| formula | space group | case | functional | remark | result |
|---|---|---|---|---|---|
| Cd1 Mg1 Se1 Te1 | R3m | temperature: 300 | Boltzmann equation in the hybrid HSE06 | - | mean lattice thermal conductivity at 300 K by the Boltzmann equation in HSE06 7.90 W/(m K); lattice thermal conductivity in its worst direction at 300 K by the Boltzmann equation in HSE06 6.83 W/(m K); ratio of the best direction's lattice thermal conductivity to the worst's at 300 K by the Boltzmann equation in HSE06 1.24; mean width of the phonons, as a share of their frequency, at 300 K by the Boltzmann equation in HSE06 1.25 %; share of the lattice thermal conductivity that is tunnelling between modes at 300 K by the Boltzmann equation in HSE06 0.63 % |
| Pt1 Sb1 Si1 | Pbca | temperature: 300 | Boltzmann equation in the hybrid HSE06 | k-mesh untested | mean lattice thermal conductivity at 300 K by the Boltzmann equation in HSE06 18.43 W/(m K); lattice thermal conductivity in its worst direction at 300 K by the Boltzmann equation in HSE06 14.32 W/(m K); ratio of the best direction's lattice thermal conductivity to the worst's at 300 K by the Boltzmann equation in HSE06 1.63 |